Computed values

When the (010) face of BaCr₂O₄ in #59 is calculated with r2SCAN meta-GGA (remark: may be polar), the surface energy is 1.98 J m⁻².
We ran r2SCAN meta-GGA on Pb4Zr3TiO12 in Pm and found that its mass density is 7.84 g cm⁻³, its energy relative to the most stable decomposition products is 31 meV atom⁻¹ and its E_coh is 6.02 eV/atom.
When NaReO4 in I41/a is calculated with r2SCAN meta-GGA, the magnetic moment per atom is 0.00 μB per atom.
We ran Meep, on r2SCAN on ScPb3 in Pm-3m and found that its extinction ratio of the wire-grid polariser at a wavelength of 365 nm is 29.6 dB and its transmission of the wire grid at 365 nm is 72 %.